DFT results

1. Tl₂MnSiS₄ (I4̄2m), fixed Tl₂MnSiSe₄ cell: r2SCAN meta-GGA magnetization M 0.0 μB/atom
2. LaPtGaN (P4/nmm), +1.2% uniaxial deformation along [100]: PET-OMat-S (machine-learned potential) atomic volume 18 Å^3/atom